Simulation summary

Q: What does r2SCAN on HSE06 geometries give for the Nb_Hf-Sn_Hf associate in monoclinic HfO₂ (charge -2, spin 1/2, about C1 symmetry, nucleus: O with 3 Hf at 2.07 to 2.32 Å and 1 Nb at 2.27 Å, 2.27 Å from the atom with the most spin) (remark: in a test radical the isotropic part was over 25% off the all-electron value)?
A: The ¹⁷O isotropic hyperfine coupling constant is -3.57 MHz and the anisotropic ¹⁷O hyperfine coupling constant b (A∥ = a + 2b) is -3.30 MHz.